{"formula": "NaH2F3", "sg": "Pnma, No. 62", "xc": "r2SCAN + SOC", "spin splitting of the valence band [meV]": 0.00, "spin-splitting parameter α of the valence band [eV Å]": 0.00, "CB spin splitting [meV]": 0.00, "spin-splitting parameter α of the conduction band [eV Å]": 0.00}